formula & symmetry & method & remark & mixing energy relative to TaC and WC in the Fm$\bar{3}$m structure [meV/atom] \\
\hline
cubic TaW$_3$C$_4$ & Pm$\bar{3}$m & DFT-PBEsol & doubtful: the cell and its end members may not have kept one structure & -12.13 \\